{"formula": "intermetallic AgPd2Zn", "sg": "No. 225", "case": "started as I4/mmm", "xc": "r²SCAN", "atomic volume [Å^3/atom]": 15.0}
{"formula": "intermetallic Y2ScNi9", "sg": "No. 166", "xc": "SevenNet-0 (machine-learned potential)", "remark": "without LO-TO splitting", "highest optical phonon frequency at Γ [cm-1]": 316}
{"formula": "intermetallic PdNi5", "sg": "No. 12", "case": "spins ferromagnetic", "xc": "GGA-PBEsol", "unit-cell edge length a [Å]": 10.77, "b [Å]": 2.537, "lattice parameter c [Å]": 5.038, "ρ [g/cc]": 9.914, "average distance from each atom to its closest neighbor [Å]": 2.452, "angle between the a and c axes of the conventional cell [deg]": 103.4}
{"formula": "K2MnI6", "sg": "Fm-3m", "xc": "PBEsol+DMFT", "theoretical VBM–CBM gap [eV]": 0.40}
{"formula": "CO2 phase III", "case": "at 2 GPa", "xc": "HSE06+D3", "remark": "doubtful: two programs disagree under rVV10", "relative volume variation [%]": -15.10}
{"formula": "C11H17NS3", "sg": "No. 1", "xc": "rVV10", "m_e* [m0]": 4.60}
{"formula": "intermetallic HfTa2Fe3", "sg": "No. 123", "xc": "GGA-PBEsol", "bulk modulus K [GPa]": 216}
{"formula": "intermetallic TaTi3", "sg": "No. 139", "xc": "EAM (force field)", "atomic volume [Å^3/atom]": 17.7}
{"formula": "AuSi4P2", "sg": "No. 12", "xc": "GGA-PBEsol", "density of states N(E) averaged over approximately E_F ± 0.2 eV [states/eV per atom]": 0.276}
{"formula": "InB3N4", "sg": "Amm2", "case": "-0.75% biaxial strain in the (010) plane", "xc": "GFN1-xTB (tight binding)", "remark": "doubtful: it relaxed to a cell whose proportions differ from the given one's by over 8%", "strain energy per atom [meV atom⁻¹]": 2.031, "direction-averaged in-plane stress σ_ip (positive for tension) [GPa]": -3.645}
{"formula": "intermetallic Ni3CuInBi", "sg": "No. 156", "xc": "PET-OMat-S (machine-learned potential)", "atomic volume [Å^3/atom]": 15.1}
{"formula": "Sb2S3", "case": "2D sheet, -1.6% uniaxial strain along a shortest lattice vector", "xc": "TPSS", "theoretical VBM–CBM gap [eV]": 1.58}